First-principles data

one O2 molecule on free-standing monolayer 1H-WS2 with two S vacancies, one in each face and as close as they can be by RPBE-D3(0) on r2SCAN+rVV10 geometries (remark: r2SCAN+rVV10 missed its lab check on the few such cases measured; the molecule can also react with the sheet) → adsorption energy at the physisorption minimum (negative for binding) -0.153 eV
AlMe3 adsorbed on Si(100)-(2×1), with one Br on each dimer atom, coverage 0.85 per nm², intact by r2SCAN+rVV10 (remark: not checked against measurements; at best metastable, as a reacted form is lower in r2SCAN+rVV10) → adsorption energy referenced to half a gas-phase Al2Me6 dimer 0.12 eV
individual N2 molecule on an unsupported graphene monolayer containing a single-ring six-vacancy cluster with 6 O_C substitutions on its rim by rev-vdW-DF2 on r2SCAN+rVV10 geometries (remark: r2SCAN+rVV10 missed its lab check on the few such cases measured) → adsorption energy at the physisorption minimum (negative for binding) -0.131 eV
AlMe2Cl adsorbed on hydroxylated monoclinic HfO2(-111), with 2.3 terminal OH, 2.3 bridging OH and 2.3 H2O per nm², adsorbed without dissociation, 0.76/nm² by rev-vdW-DF2//r2SCAN+rVV10 (remark: not checked against measurements; a bond of the surface opens) → Ead with ½ E([AlMe2Cl]2) as the gas-phase reference -1.27 eV
AlMe3 adsorbed on AlN(0001), with three F for every four top Al atoms, coverage 1.00 per nm², intact by HSE06-D3//r2SCAN+rVV10 (remark: not checked against measurements; the slab has an unscreened polarization field; a bond of the surface opens) → adsorption energy referenced to half a gas-phase Al2Me6 dimer -3.08 eV
CH4/SiO2 (single molecule on a pristine free-standing hexagonal bilayer) by rev-vdW-DF2 on r2SCAN+rVV10 geometries (remark: r2SCAN+rVV10 missed its lab check on the few such cases measured) → adsorption energy at the physisorption minimum (negative for binding) -0.113 eV, energy in the potential well inside the pore with respect to the isolated gas species 0.434 eV
AlCl3 adsorbed on Ge(100)-(2×1), with one OH and one H on each dimer, and every OH on the same side of the row, coverage 0.78 per nm², intact by HSE06-D3//r2SCAN+rVV10 (remark: not checked against measurements) → E_ads (vs. ½ Al2Cl6) -1.71 eV
atomic chlorine on Pt(111), Cl at its most stable site, 2.1 atoms/nm² by RPBE on rescaled rev-vdW-DF2 geometries (remark: the same calculation in rev-vdW-DF2 missed its lab check on pure metals) → adsorption energy (Cl taken from gaseous HCl minus ½ H2, negative if exothermic) -0.05 eV
one Ne atom on free-standing graphene with a divacancy whose 4 rim atoms are replaced by O by RPBE-D3(0) on r2SCAN+rVV10 geometries (remark: r2SCAN+rVV10 missed its lab check on the few such cases measured) → adsorption energy at the physisorption minimum (negative for binding) -0.036 eV
atomic C on the Al-terminated θ-CuAl2(001) surface, C at its most stable site, 1.4 atoms/nm² by rev-vdW-DF2 (remark: this method missed its lab check on pure metals) → adsorption energy E_ads of C referenced to CH4(g) − 2 H2(g) (negative when exothermic) 2.09 eV
clean GaN(000-1)-2×2 with Ga adatoms, reaction GaCl(g) → GaCl* (adsorption of a growth species), 1.05 nm² cell by r2SCAN+rVV10 (remark: not checked against measurements; a bond of the slab itself opens; includes a rearrangement of the surface) → reaction energy for adsorption (negative if exothermic) -2.47 eV
single He atom on a pristine freestanding hexagonal SiO2 bilayer by rev-vdW-DF2 on r2SCAN+rVV10 geometries (remark: r2SCAN+rVV10 missed its lab check on the few such cases measured) → adsorption energy at the physisorption minimum (negative for binding) -0.027 eV, energy in the potential well inside the pore with respect to the isolated gas species -0.043 eV
one O2 molecule on free-standing monolayer 1H-MoS2 with one S vacancy in the upper face by HSE06-D3(BJ) on r2SCAN+rVV10 geometries (remark: r2SCAN+rVV10 missed its lab check on the few such cases measured; the molecule can also react with the sheet) → adsorption energy (in its physisorption well on the upper side, negative if bound) -0.157 eV
AlCl3 adsorbed on the fluorinated wurtzite ZnO(10-10) surface with a surface F density of 11.9 nm⁻², adsorbed without dissociation, 0.75/nm² by rev-vdW-DF2//r2SCAN+rVV10 (remark: not checked against measurements; the surface is metastable, as it has a lower form; at best metastable, as a reacted form is lower in r2SCAN+rVV10; a bond of the surface opens) → E_ads (vs. ½ Al2Cl6) -0.99 eV
AlCl3 on Ru(0001)-(1×1)-H with H in fcc hollow sites, adsorbed without dissociation, 0.99/nm² by r2SCAN+rVV10 (remark: not checked against measurements) → E_ads (vs. ½ Al2Cl6) -0.03 eV
atomic carbon on Pd(100), C at its most stable site, 1.6 atoms/nm² by BEEF-vdW on rescaled rev-vdW-DF2 geometries (remark: the same calculation in rev-vdW-DF2 missed its lab check on pure metals) → adsorption energy E_ads of C referenced to CH4(g) − 2 H2(g) (negative when exothermic) 1.11 eV
one He atom on free-standing graphene with a divacancy by HSE06-D3(BJ) on r2SCAN+rVV10 geometries (remark: r2SCAN+rVV10 missed its lab check on the few such cases measured) → adsorption energy at the physisorption minimum (negative for binding) -0.021 eV
clean GaAs(001)-β2(2×4), reaction As2(g) → As2* (adsorption of a growth species), cell cross-section 2.55 nm² parallel to the surface by RPBE//r2SCAN+rVV10 (remark: not checked against measurements) → reaction energy for adsorption (negative if exothermic) -0.61 eV
AlMe2Cl adsorbed on amorphous Si2N2O with 1.7 NH2, 3.4 OH and 3.4 NH per nm², adsorbed without dissociation, 0.85/nm² by r2SCAN+rVV10 (remark: not checked against measurements; one small patch, and a learned potential made the glass; the surface is metastable, as it has a lower form) → Ead with ½ E([AlMe2Cl]2) as the gas-phase reference -0.92 eV
AlCl3 on fluorinated bixbyite In2O3(111) (10.1 F/nm²), adsorbed without dissociation, 0.56/nm² by r2SCAN+rVV10 (remark: not checked against measurements; one of several forms of this termination; a bond of the surface opens) → E_ads (vs. ½ Al2Cl6) -2.16 eV
AlMe3 adsorbed on amorphous Si3N4 with 4.3 F and 4.3 NH per nm², adsorbed without dissociation, 0.86/nm² by RPBE-D3//r2SCAN+rVV10 (remark: not checked against measurements; one small patch, and a learned potential made the glass; the surface is metastable, as it has a lower form) → adsorption energy referenced to half a gas-phase Al2Me6 dimer -0.52 eV
atomic H on the Rh(111) surface, 1.8 H atoms/nm², most stable site by BEEF-vdW on rescaled rev-vdW-DF2 geometries (remark: the same calculation in rev-vdW-DF2 missed its lab check on pure metals) → ΔE_H = E(H*) − E(*) − ½ E(H2, gas) -0.32 eV
AlMe3 adsorbed on fluorinated bixbyite Y2O3(111), with 9.3 F per nm², adsorbed without dissociation, 0.52/nm² by RPBE-D3//r2SCAN+rVV10 (remark: not checked against measurements; one of several forms of this termination) → adsorption energy referenced to half a gas-phase Al2Me6 dimer -1.23 eV
AlMe2Cl adsorbed on Cu(100), with half a layer of Cl in fourfold hollows (c(2×2)), adsorbed without dissociation, 0.99/nm² by rev-vdW-DF2 (remark: not checked against measurements) → Ead with ½ E([AlMe2Cl]2) as the gas-phase reference 0.13 eV
AlMe2Cl adsorbed on fluorinated monoclinic ZrO2(001), with 7.5 bridging F per nm², adsorbed without dissociation, 0.93/nm² by HSE06-D3//r2SCAN+rVV10 (remark: not checked against measurements) → Ead with ½ E([AlMe2Cl]2) as the gas-phase reference -1.44 eV
AlMe2Cl adsorbed on bare 4H-SiC(11-20), adsorbed without dissociation, 0.93/nm² by rev-vdW-DF2//r2SCAN+rVV10 (remark: the same calculation in r2SCAN+rVV10 missed its lab check) → Ead with ½ E([AlMe2Cl]2) as the gas-phase reference -2.49 eV
AlMe3 adsorbed on amorphous Al2O3 with 7.2 F per nm², adsorbed without dissociation, 0.90/nm² by rev-vdW-DF2//r2SCAN+rVV10 (remark: not checked against measurements; partly dissociated, with a bond stretched by over 18%; one small patch, and a learned potential made the glass; the surface is metastable, as it has a lower form; at best metastable, as a reacted form is lower in r2SCAN+rVV10; a bond of the surface opens) → adsorption energy referenced to half a gas-phase Al2Me6 dimer -0.89 eV
O adsorbed on Si-terminated IrSi(011), axes b < a < c, 1.3 O atoms/nm², most stable site by r2SCAN+rVV10 on rescaled rev-vdW-DF2 geometries (remark: the same calculation in rev-vdW-DF2 missed its lab check on pure metals) → E_ads(O) vs. H2O(g) − H2(g) (exothermic if < 0) 0.02 eV
one He atom on free-standing monolayer 1H-MoS2 with two S vacancies, one in each face and as close as they can be by RPBE-D3(0) on r2SCAN+rVV10 geometries (remark: r2SCAN+rVV10 missed its lab check on the few such cases measured) → adsorption energy at the physisorption minimum (negative for binding) -0.030 eV